Au2CdGeS4 (Amm2) by BEEF-vdW -> formation energy -0.15 eV/atom
Ti2PbN (R-3m) by r2SCAN -> volume 15.3 Å³/atom
Cr6GaGe (Pm-3), +2.4% biaxial strain in the (001) plane, other dimensions held by r2SCAN -> mean distance to the nearest neighbour 2.348 Å, shortest distance from Ge to its first shell of neighbours 2.558 Å, longest distance from Ge to its first shell of neighbours 2.589 Å
Fe2CoNi5 (Pmmm) by MEAM (force field) -> bulk modulus 191 GPa
Y3PdZn2Al3 (P-62m) by MS-B86bl -> density of states within about 0.2 eV of the Fermi level 0.684 states/eV per atom
La2YIn3S6 (C2/m), +2.25% equibiaxial strain in (010), other strain components zero by HSE12 -> theoretical smallest direct gap 2.573 eV
Ca3Ni8In (R3m), at 10 GPa by PET-OMat-S (machine-learned potential) -> volume 13.8 Å³/atom
Hf6NiBi2 (P-62m) by HSE06 -> formation energy -0.33 eV/atom
Cd2ZnSe2Te (P3m1) by MACE-MPA-0 (machine-learned potential) (remark: without LO-TO splitting) -> highest zone-center phonon 198 cm-1
Pd5Pt (P-62m) by MACE-MPA-0 (machine-learned potential) -> volume 15.6 Å³/atom
Nb10Mo (C2/m) by r²SCAN+SOC -> density of states within about 0.4 eV of the Fermi level 1.258 states/eV per atom
HgGeZn2Te4 (C2/m) by N12 (remark: doubtful: it includes the strain energy of another functional's geometry) -> formation energy -0.06 eV/atom
CuAg2NbS3Te (Cc) by WC (remark: doubtful: it includes the strain energy of another functional's geometry) -> formation energy -0.41 eV/atom
Mo2CrTaN4 (P-3m1) by PBEsol+DMFT -> theoretical band gap 0.00 eV
Au2SnS2Se (Cmc21) by PBEsol -> bulk modulus 15 GPa
Ba2LaTaO6 (C2/m), uniaxial [100] strain of -0.5% by WC -> theoretical band gap 3.51 eV
ZrTeSe4 (C2/m) by GW (G0W0@HSE06) -> theoretical band gap 1.07 eV
magnesium germanium diphosphide (I-42d), under biaxial strain of +3% in the (001) plane by PBEsol -> onset of strong absorption (10 per μm) 2.066 eV, reflectance at 589 nm 40.72 %, refractive index at 589 nm 4.441, extinction coefficient at 589 nm 0.600, refractive index at 193 nm 1.371, extinction coefficient at 193 nm 2.539
TiTaFeIr (F-43m) by PBEsol (remark: without LO-TO splitting) -> highest zone-center phonon 239 cm-1
Ag3Cu4 (I4/mmm), -3% biaxial strain in the (001) plane, other dimensions held by r2SCAN -> theoretical band gap 0.00 eV
AlGaN2 (R-3m) by LDA -> formation energy -1.20 eV/atom
CrVO4-type PVO4, parallel (FM) spin order by optPBE-vdW (remark: doubtful: the cell isn't fully relaxed) -> magnetic moment 0.33 μB/atom
NaNbO3 (Pm-3m) by G0W0+BSE -> binding energy of the lowest direct exciton 0.299 eV, energy of the lowest bright exciton 3.363 eV, refractive index at 589 nm with excitons 2.563
oxammite (C2H10N2O5), 8 GPa by TASK (remark: doubtful) -> hole mass (harmonic mean over directions) 3.166 m_e